Simulation summary

crystal; symmetry; case; functional; remark; work function [eV]
Ba2CaIn2Sb4; C2/m; (010) surface, 10.2 Å film; r2SCAN; -; 3.7
monoclinic Mg3Y4Ru2(110); P2/m, No. 10; 3.4 Å thick; SG4; -; 3.0
tetragonal Ta2NbO6(001); P4_2/mnm, No. 136; 13.0 Å thick; HSE06; -; 3.4
V2Pd3; I4/mmm; (110) surface, 5.7 Å film; r2SCAN; -; 4.6
rhombohedral Mg4Pd3Au(11-20); R-3m, No. 166; 11.2 Å thick; HSE06; -; 4.1
Ba3Ti2O6; I4/mmm; (101) surface, 11.7 Å film; optPBE-vdW; -; 2.4
tetragonal Sc5Au4In(101); P4/mmm, No. 123; 6.6 Å thick; r2SCAN; -; 3.6
Sc5Bi4Se; I4/mmm; (001) surface, 14.6 Å film; HISS; doubtful; 3.8
hexagonal PdCu2Sn2(11-20); P-6m2, No. 187; 4.4 Å thick; SOGGA; -; 4.5
Ru3PtGeSi3; -; (110) slab, thickness of about 11 Å, with substitution of the outermost Si by Ga; r2SCAN; -; 4.7
hexagonal La3RhPt2In3(10-10); P-62m, No. 189; 6.6 Å thick; r2SCAN; -; 2.7
Co2Ni3Cu; P-3m1; (0001) surface, 18.2 Å film; SOGGA; -; 5.0
Ni2SeTe2; P-1; (001) surface, 19.9 Å film; PBEsol; -; 4.7
Ir2Si; Pnma; (100) surface, 5.3 Å film; HSEsol; -; 5.3
Pt5Cu4; I4/mmm; (100) surface, 16.1 Å film; HSE06; -; 4.9
WMo4S4Se6; -; Br substituting for Se (site 1 of 6) in a sheet, 1 in 12; LDA; doubtful; 4.5
rhombohedral Ti2WMoC4(11-20); R3m, No. 160; 7.6 Å thick; PBEsol; doubtful: the cell isn't fully relaxed; 4.2
tetragonal BaIr2B2(101); I4/mmm, No. 139; 11.1 Å thick; r2SCAN; -; 4.3
tetragonal TaNb4CN4(110); I4mm, No. 107; 8.8 Å thick; HSEsol; -; 3.1
orthorhombic Ti3Pt2PdZn2Al(010); Amm2, No. 38; 19.3 Å thick; HISS; -; 4.6
tetragonal Ir2PdGa3(110); P4/mmm, No. 123; 4.1 Å thick; HISS; -; 5.0
orthorhombic MoPt5(010); Cmmm, No. 65; 11.8 Å thick; r2SCAN; -; 5.2
cubic Mg6In2N(111); Fm-3m, No. 225; 15.3 Å thick; HSEsol; -; 4.0
trigonal Mg6Pt2Ag(10-10); P-3m1, No. 164; 11.9 Å thick; r²SCAN+SOC; -; 3.8